Computed values

- LaSnO₂Cl (I4mm): r2SCAN net spin moment 0.00 μ_B/atom